First-principles data

compound, case, method, remark, "log10 k (s⁻¹) for barrier crossing from the adsorbed state, 100 °C", "log10 k (s⁻¹) for barrier crossing from the adsorbed state, 200 °C", "log10 k (s⁻¹) for barrier crossing from the adsorbed state, 300 °C", "log10 k (s⁻¹) for barrier crossing from the adsorbed state, 400 °C"
"alpha-cristobalite SiO2 (101) surface, single silanol coverage 4.9 /nm²", "reaction O-H* + CrCp2 → O-Cr(C5H5)* + CpH (first ligand exchange), 1.63 nm² simulation cell", transition-state theory on rev-vdW-DF2//r2SCAN+rVV10, r2SCAN+rVV10 missed its lab check on barriers; a spin crossing wasn't calculated; the products lie above the transition state, 0.6, 3.1, 4.7, 5.9